DFT results

- Al4NP2Sb (P-4m2): r2SCAN formation energy -0.55 eV/atom
- BaSrMn2O6 (P-6m2, #187), spins ferromagnetic: PBEsol formation energy -2.33 eV/atom
- HfNb7N8 (P2/m, #10): PET-OMat-S (machine-learned potential) formation energy -1.05 eV/atom
- Ba2OCl2 (Cmmm, #65): RPBE formation energy -2.59 eV/atom
- PbCdS2 (P3m1, #156): WC formation energy -0.51 eV/atom
- Gd5Ru3Ga2 (I213, #199): PBE+U formation energy -0.43 eV/atom
- RuCoSi4 (R-3m): SCAN (remark: doubtful: it includes the strain energy of another functional's geometry) formation energy -0.34 eV/atom
- CsLaTi2S6 (P-6m2, #187): SevenNet-l3i5 (machine-learned potential) formation energy -1.40 eV/atom
- Hf2TiC3 (I4/mmm): optB86b-vdW formation energy -0.99 eV/atom
- Sn2ZrTiO6 (P4/mmm, #123): r2SCAN (remark: doubtful: it includes the strain energy of another functional's geometry) formation energy -2.44 eV/atom
- Ru4Ge3Si (R3, #146): SCAN (remark: doubtful: it includes the strain energy of another functional's geometry) formation energy -0.40 eV/atom
- MgZnTe2 (P3m1, #156): PET-OMat-S+D3(BJ) (machine-learned potential) formation energy -0.58 eV/atom
- NaGaBiI (P63mc, #186): PBE formation energy -0.02 eV/atom
- LiPSe2 (Cc, #9): PBEsol formation energy -0.53 eV/atom
- SbFeCTe (Pmn21, #31): r2SCAN (remark: doubtful: it includes the strain energy of another functional's geometry) formation energy 0.74 eV/atom
- InGaPAs (R3m, #160): PBEsol formation energy -0.26 eV/atom
- GeZn2O3 (P3m1, #156): PBE formation energy -1.28 eV/atom
- Mo2Ga3 (P4/m, #83): PBE formation energy 0.00 eV/atom
- GeTe (F-43m): r2SCAN (remark: doubtful: it includes the strain energy of another functional's geometry) formation energy 0.28 eV/atom; vs lab value: GeTe (R3m): formation enthalpy -33.4 kJ/mol (298 K)
- Hf3Si3N8 (P-6, #174): PET-OMat-S+D3(BJ) (machine-learned potential) formation energy -1.27 eV/atom
- Fe4GaAlB4 (Cmmm, #65): WC (remark: doubtful: it includes the strain energy of another functional's geometry) formation energy -0.35 eV/atom
- LiFe2ZnAs2 (P4mm, #99): PBE formation energy -0.26 eV/atom
- PbMg3S2Se2 (Cmmm): RPBE formation energy -0.98 eV/atom
- BaMgSn2O6 (P4/mmm, #123): MACE-MPA-0 (machine-learned potential) formation energy -1.96 eV/atom